Q: What does r²SCAN+U give for RbLaPuCl6 [P-31c]?
A: The absolute value of eQV_zz/h at the lanthanum nucleus is 13.0 MHz, the max. NQR freq. (La) is 2.78 MHz, the Vzz(Cl) is -2.57 ×10²¹ V/m², the EFG asymmetry (Cl) is 0.21, the absolute value of eQV_zz/h at the chlorine nucleus is 5.08 MHz and the max. NQR freq. (Cl) is 2.56 MHz.

Task: estimate the r2SCAN result for TiNiAu [#107] (remark: metallic, and in good metals electrons carry most of the heat).
Answer: K/μ 2.82, longitudinal wave velocity 4.80 km s⁻¹, transverse elastic wave velocity vt 2.35 km s⁻¹, mean sound velocity vm 2.64 km s⁻¹, Debye temp. 323 K and κ_min 0.89 W/m-K